Simulation summary

IrLa2Mn3Si4 (P-4m2) was studied in r²SCAN, where its Fermi-level density of states equals 0.41 per eV per atom.
Pd13In9 (C2/m) was studied in r²SCAN, where its Fermi-level density of states equals 0.36 per eV per atom.
AlNiPt2 (P4/mmm) was studied in r²SCAN, where its Fermi-level density of states equals 0.42 per eV per atom.
Within r²SCAN, Ca4PdPt3 (P4/mmm) is found to have a Fermi-level density of states of 0.20 per eV per atom.